Calculated properties

Calculations on an ultrathin sheet of ScAsSeTe₂ with WC (remark: doubtful) yield an electron affinity of 5.12 eV.

Calculations on titanium nitride with DFT-PBEsol yield a density of states at the Fermi level of 0.405 states/eV per atom and a mean Fermi velocity of 7.382 10⁵ m/s.